| formula | space group | theory | result |
|---|---|---|---|
| WTc2O7 | I-4m2 | SCAN | net magnetization 0.00 μ_B/atom |
| BiRuF7 | P2_1/c | r2SCAN+rVV10 | maximum atomic magnetic moment μ_max 1.13 μB; magnetization 0.00 T; energetic preference for ferromagnetism over the lowest-lying alternative ordering -8 meV per magnetic atom |